Computed values

SrLaAg2Ge2 in P-3m1, No. 164, neutral C interstitial, 24-atom cell
functional: TM
DOS within ~0.4 eV of EF: 0.452 states/eV per atom

Ir3Zn in P-6m2, No. 187
functional: GGA-PBEsol
DOS within ~0.4 eV of EF: 0.962 states/eV per atom